formula; symmetry; system; theory; remark; result
Sb4Se3Te3; No. 8; 2D sheet, 2 monolayers; r2SCAN+rVV10; doubtful; electron affinity 4.33 eV
TaWS4 (tantalum tungsten sulfide); No. 187; As_{S} (next to 3 Ta), 1/16 substitution; PBE+D3(BJ); -; energy of substitution 2.42 eV
γ-TiAl; P4/mmm; (110) surface, 8.0 Å film; PBE; -; surface energy 1.66 J m⁻²
ScBiSb2Se6; -; Mn_{Sc} in a sheet, 1/4 substitution; PBEsol; doubtful; ionization energy 5.61 eV
In4Se3S; C2/m; sheet, 1 layer; LDA; doubtful; ionization energy 6.28 eV
(0 0 1)-oriented α-lead difluoride surface; -; 3.9-Å-thick slab; AM05; -; ionization energy 6.58 eV
In8AsPSb6; Imm2; -; r2SCAN; -; average distance between P and its 4 nearest neighbours 2.647 Å
(0001)-oriented intermetallic Cu3Ga surface; No. 194; 6.4-Å-thick slab; PET-OMAD-S (machine-learned potential); -; surface energy 1.25 J m⁻²
MgZnO2 (magnesium zinc oxide); No. 115; Sb_{Mg}, 1/8 substitution; optB88-vdW; doubtful: it includes the strain energy of another functional's geometry; energy of substitution 6.23 eV
aluminum monoselenide; No. 12; 2D sheet, 2 monolayers; LDA; -; electron affinity 3.83 eV
GeSi2N4; No. 6; Sb_{Ge} (site 1 of 2), 1/4 substitution; PBE; doubtful; energy of substitution 4.24 eV
Sn3Si (tin silicide); No. 115; -; PET-OMAD-S (machine-learned potential); -; V/N 30.6 Å³/atom